{"compound": "4H polytype of SiC (P6₃mc) with vanadium substituted for 2.78% of its carbon atoms (1.3×10²¹ dopants per cm³)", "system": "neutral charge state, periodic dopant images, hexagonal site coordinated by 4 Si, cell held at the pristine r2SCAN lattice, point symmetry m (Cs), SOC neglected", "method": "r²SCAN", "remark": "not checked against measurements; another form is close in energy, and other methods may prefer it", "band centre of the minority-spin V d states in the conduction band above the VBM [eV]": 3.59, "lower band edge of the minority-spin V d states inside the conduction band, above E_V [eV]": 2.88, "highest energy of the minority-spin V d-like states in the conduction band above the top of the valence band [eV]": 4.57, "filling of the minority-spin CB level with V d character [%]": 0.0, "fraction of the minority-spin V d conduction-band state localized on V [%]": 42}